Calculated properties

We ran PBEsol on Al2 As2 Ga1 P1 (Cm) and found that its orientationally averaged refractive index in the long-wavelength limit is 3.182.

When N2 Sc1 Y1 (R3m) is calculated with PBEsol, the orientationally averaged refractive index in the long-wavelength limit is 2.612 and the double refraction (n_e − n_o) is -0.023.